Computed values

PBEsol ΔSCF on r²SCAN+rVV10 geometries run on amorphous Al2O3 with 7.2 F atoms/nm², surface Al atom (bonded to F and 4 O, and to O of the adsorbate; 1.7 Å below the adsorbate-free surface's top heavy atom) beside intact adsorbed iPrOH, adsorbate coverage of 0.90 per nm² (remark: its lab check passed, but had no case like this; one small patch, and a learned potential made the glass; the surface is metastable, as it has a lower form; its calibration, in a metal, may not carry over) finished: Al 2p3/2 core-electron binding energy (CEBE) from the adsorbate-free substrate's vacuum level on a scale anchored to one measured line = 81.52 eV